Calculated properties

When SnCdAcH in P3m1, trigonal is calculated with r²SCAN+rVV10, the effective mass of electrons is 0.23 m₀.